Compound	Case	Theory	Remark	A_iso(⁶⁹Ga) [MHz]	Axial hyperfine coupling constant b of ⁶⁹Ga (with A∥ = a + 2b) [MHz]
GaN	manganese substituting for gallium, charge 0, spin 2, about C3v symmetry, nucleus: Ga with 4 N at 1.94 to 1.95 Å, 4.5 Å from the atom with the most spin, mean of 3 alike	PBEsol on HSE06 geometries	the isotropic part lacks core polarization	0.27	0.20